Calculated properties

Pr₂BC₂(110) (I4/mmm)
functional: r2SCAN meta-GGA
specific surface energy: 0.97 J/m^2

NF₃(011̄5) (R3c)
functional: r2SCAN+rVV10
specific surface energy: 0.07 J/m^2

ZnInAsTe(112̄0) (R3m)
functional: r2SCAN+rVV10
specific surface energy: 0.58 J/m^2

BaLa4Si3O13 (P-3), (0001) surface
functional: r2SCAN meta-GGA
specific surface energy: 0.71 J/m^2